DFT results

At the r2SCAN-L level, Sr2AuZn (P21/m) (remark: doubtful: it includes the strain energy of another functional's geometry) shows an E_form of -0.51 eV per atom.

At the r²SCAN level, Co3Mn2Pt3ReV3 (P-1, triclinic) (biaxial ε∥ = -1.5%, (100) plane) (remark: doubtful) shows a total magnetic moment per atom of 0.60 μ_B/atom.

At the HSE level, Fr3RbCu4 (Pmmm) (+1% biaxial strain in the (001) plane, other dimensions held) shows a calculated band gap of 0.00 eV.

According to HSE06+D3, ordered GaTe0.25Se0.75 (R3m, rhombohedral) has a calculated band gap of 1.66 eV.